r²SCAN shifted to the HSE06 gap predicts that LaAg5F8 (space group No. 119) has a refractive index for 589 nm light polarised normal to the c axis of 1.80 and a RI at 589 nm (along c) of 1.78.
r²SCAN+rVV10 shifted to the HSE06 gap predicts that Rb2PoBr2Cl4 (space group No. 87) has a refractive index for 589 nm light polarised normal to the c axis of 2.01 and a RI at 589 nm (along c) of 2.18.
r²SCAN shifted to the HSE06 gap predicts that NaAg2PS4 (space group I-42m) has a refractive index for 589 nm light polarised normal to the c axis of 2.42 and a RI at 589 nm (along c) of 2.41.
r²SCAN+U shifted to the HSE06 gap predicts that Li5MoBr8 (space group No. 65) has a RI at 589 nm (along a) of 1.98, a n_b(589 nm) of 1.98 and a RI at 589 nm (along c) of 2.00.
r²SCAN shifted to the HSE06 gap gives Ba2TiNbS6 (space group R-3m) a refractive index for 589 nm light polarised normal to the c axis of 3.12 and a RI at 589 nm (along c) of 2.77.
r²SCAN+U shifted to the HSE06 gap predicts that Li4GdUO6 (space group No. 5) has a refractive index n for 589 nm light polarised almost normal to the a–b plane of 1.89, a n_b(589 nm) of 1.99 and a refractive index n at 6° from [100] (λ = 589 nm) of 2.00.
r²SCAN+U shifted to the HSE06 gap predicts that K6Co2O7 (space group No. 14) has a n_b(589 nm) of 1.88, a refractive index n at 18° from [100] (λ = 589 nm) of 1.89 and a 589 nm refractive index for polarization 52° off the c-axis of 1.91.
r²SCAN+U shifted to the HSE06 gap predicts that KMo2O2(PO4)(P2O7) (space group No. 15) has a 589 nm refractive index for polarization 6° off the c-axis of 1.74, a RI at 589 nm (almost normal to the bc plane) of 1.77 and a n_b(589 nm) of 1.85.
r²SCAN+rVV10 shifted to the HSE06 gap predicts that Li3ScI6 (space group No. 5) has a refractive index n for 589 nm light polarised almost normal to the a–b plane of 2.17, a refractive index n at 4° from [100] (λ = 589 nm) of 2.19 and a n_b(589 nm) of 2.19.
r²SCAN shifted to the HSE06 gap predicts that Eu2AmTaO6 (space group No. 14) has a n_b(589 nm) of 1.42, a refractive index n for 589 nm light polarised almost normal to the a–b plane of 1.80 and a refractive index n at 5° from [100] (λ = 589 nm) of 2.22.
r²SCAN shifted to the HSE06 gap predicts that SrY2S4 (space group No. 122) has a refractive index for 589 nm light polarised normal to the c axis of 2.66 and a RI at 589 nm (along c) of 2.65.
r²SCAN+rVV10 shifted to the HSE06 gap predicts that C2H6N8O3 (space group P-1) has an index of refraction for 589 nm light polarized perpendicular to the bc-plane of 1.48, a refractive index at 589 nm for light polarized at 31° to b of 1.90 and a 589 nm refractive index for polarization 20° off the c-axis of 2.13.